{"compound": "N dangling bond (backed by two Si) near the interface of SiO2 on Si3N4 (model 2)", "system": "within non-crystalline Si₃N₄, 0.9 Å from interface no. 2", "method": "TASK", "remark": "one site in one model; one charge is only metastable; the defect moves or rebonds away from this site; the same calculation in HSE06 missed its lab check", "ε(+1/0) − E_VBM, a-Si₃N₄ [eV]": -1.32}
{"compound": "missing N atom near the interface of amorphous Al₂O₃ with amorphous Si₃N₄", "system": "site with 2 Al and 2 Si neighbors in amorphous Si₃N₄, 0.2 Å away from interface 2", "method": "TASK", "remark": "one site in one model; a metastable level in HSE06; the same calculation in HSE06 missed its lab check", "ε(+1/0) − E_VBM, a-Si₃N₄ [eV]": 1.46}
{"compound": "nitrogen vacancy near the Si₃N₄/Si(111) interface", "system": "distance to interface 2 = 3.6 Å, in a-Si₃N₄, Si coordination number 3", "method": "HSE06", "remark": "one site in one model; one charge is only metastable; the glass itself may hold the carrier; includes a wider rearrangement of the stack; the carrier is trapped on other atoms nearby; its rebonding leaves an atom further out short of a bond; not converged with the cell's size; this method missed its lab check", "ε(+1/0) − E_VBM, a-Si₃N₄ [eV]": 2.75, "trap level (+1/0) below E_C of a-Si₃N₄ [eV]": 1.69}